Simulation summary

orthorhombic Cd6S5Se in Pmmm was studied in r2SCAN, where its theoretical widest gap near the Fermi level equals 0.460 eV and its theoretical gap between filled and empty levels equals 0.460 eV.

monoclinic AuCsSe2S in C2/c was studied in MS0 (remark: doubtful: it includes the strain energy of another functional's geometry), where its formation energy equals -0.54 eV/atom.

Within r²SCAN+D3(BJ), the V_P (q = 0) defect (site 1 of 4) in rhombohedral Ga3In5P4As4 in R3m (48-atom cell, from the pure elements) (remark: doubtful: it includes the strain energy of another functional's geometry) is found to have a formation energy of 3.02 eV.

Ag2Te3 in Immm was studied in PBEsol, where its formation energy equals 0.06 eV/atom.